Simulation summary

DFT (r2SCAN) predicts that TlRhGeSeS3 (space group R-3) has a calculated bandgap energy of 1.05 eV.
r2SCAN+rVV10 gives CdSiP2 (space group I-42d) a calculated bandgap energy of 1.54 eV. In the lab, it shows a band gap of 2.21 eV (chalcopyrite).
DFT (r2SCAN) gives Ag2GaTe3 (space group Imm2) a calculated bandgap energy of 0.00 eV.
hybrid DFT (HSE06) gives Gd2MgZrO6 (space group Ibca) a calculated bandgap energy of 5.11 eV.
hybrid DFT (HSE06) predicts that LiZn2InTe4 (space group P2221) has a calculated bandgap energy of 1.89 eV.
GW (G0W0 from r2SCAN) predicts that orthorhombic ZnSiN2 (start: r²SCAN) has a calculated bandgap energy of 5.28 eV.
G0W0 with spin-orbit coupling predicts that BaIn2Te4 (space group I422) has a calculated bandgap energy of 1.72 eV.
DFT (r2SCAN) gives Nb2Be17 (space group R-3m) a calculated bandgap energy of 0.00 eV. Measurements on it find a band gap of 0 eV (rhombohedral, a metal, no gap).
hybrid DFT (HSE06) gives CoSn3O7 (space group P-1) a calculated bandgap energy of 1.91 eV.
DFT (r2SCAN) gives AuVO3 (space group Pbcm) a calculated bandgap energy of 0.33 eV.
hybrid DFT (HSE06) predicts that CaLaSbO (space group P4/nmm) has a calculated bandgap energy of 0.00 eV.
DFT (r2SCAN) gives PdAg2S (space group Cmcm) a calculated bandgap energy of 0.00 eV.
hybrid DFT (HSE06) predicts that LaB3N4 (space group P-62c) has a calculated bandgap energy of 2.68 eV.
hybrid DFT (HSE06) predicts that La2O2Te (space group P-3m1) has a calculated bandgap energy of 2.02 eV.
hybrid DFT (HSE06) predicts that wurtzite GeC has a calculated bandgap energy of 3.26 eV.
HSE06+D3 gives Ga2SiTe (space group I-42d) a calculated bandgap energy of 1.38 eV.